Formula & Symmetry & Functional & Electrons per atom (filled shells, Sc 3d) & Band centre from the Fermi level (filled shells, Sc 3d) [eV] & Electrons per atom (filled shells, Ag 4d) & Band centre from the Fermi level (filled shells, Ag 4d) [eV] & Electrons per atom (filled shells, Al 3p) & Band centre from the Fermi level (filled shells, Al 3p) [eV] \\
\hline
Sc₂AgAl₃ & Fmmm, No. 69 & r²SCAN & 1.9 & -1.65 & 9.7 & -5.60 & 2.5 & -2.86 \\